* Al1 As3 Ga3 Sb1 in P3m1, No. 156: HSE calculated bandgap energy 0.60 eV
* AgWO3 in Pm-3m: r2SCANh calculated bandgap energy 0.00 eV
* AcSb in Fm-3m: HSE calculated bandgap energy 0.10 eV
* KAgCO3 in Ibca: r²SCAN calculated bandgap energy 2.68 eV
* CF2 in Pnma: HSE calculated bandgap energy 6.92 eV
* Hf1 Mg1 S2 in P63/mmc, No. 194: DD-RSH-CAM with spin-orbit coupling calculated bandgap energy 0.64 eV
* Ba2 Ir1 Nb1 O6 in Fm-3m, No. 225: HSE calculated bandgap energy 2.96 eV
* Be1 Mg2 Te4 Zn1 in Pc, No. 7: r2SCAN+rVV10 calculated bandgap energy 2.74 eV